Q: What does r²SCAN on HSE06 geometries give for the La_Al–O_i center in α-Al2O3 (R-3c) (charge +1, spin 1/2, about C1 symmetry, nucleus: O with 3 Al at 1.81 to 1.93 Å and 1 La at 2.16 Å, 2.4 Å from the atom with the most spin) (remark: in a test radical the isotropic part was over 25% off the all-electron value)?
A: The isotropic ¹⁷O hyperfine coupling a is -5.34 MHz and the axial ¹⁷O hyperfine coupling b (A∥ = a + 2b) is -5.28 MHz.

Task: estimate the DD-PBE0 on HSE06 geometries result for Si on Hf's site next to Y on Hf's site in HfO2 (Pca21) (charge 0, spin 1/2, about C1 symmetry, nucleus: O with 2 Hf at 1.99 to 2.05 Å and 1 O at 2.19 Å, with the most spin) (remark: a lower, rearranged state exists; the electron may be partly the host's own).
Answer: isotropic ¹⁷O hyperfine coupling a -42.1 MHz, axial ¹⁷O hyperfine coupling b (A∥ = a + 2b) -95.2 MHz, quadrupole coupling eQVzz/h of ¹⁷O -10.1 MHz and net spin on the atom (in its Voronoi cell) 0.594 electrons